crystal & space group & case & functional & mean atomic volume [Å³/atom] \\
\hline
orthorhombic ordered GaP$_{0.75}$Sb$_{0.25}$ & Amm2, #38 & - & LDA & 21.6 \\
Chevrel-phase LiMo$_6$Se$_8$ & - & - & GFN1-xTB (tight binding) & 20.5 \\
trigonal CsRbZrF$_6$ & P$\bar{3}$m1, #164 & +0.75% uniaxial strain along [1-100] & PBEsol & 18.4 \\
rhombohedral BiSbSe$_3$ & R3m, #160 & - & PET-OMat-S+D3(BJ) (machine-learned potential) & 27.4 \\
Ga4As3Bi & P-4m2 & - & PBE & 26.0 \\
L10 FePd & P4/mmm, #123 & at 5 GPa & MEAM (force field) & 13.3 \\
trigonal AlBN$_2$ & P3m1, #156 & -3.6% biaxial strain in the (0001) plane & SevenNet-l3i5 (machine-learned potential) & 7.9 \\
monoclinic ordered Ga$_{1.5}$Al$_{0.5}$O$_3$ & Cm, #8 & +3% biaxial strain in the (001) plane & GFN1-xTB (tight binding) & 11.6 \\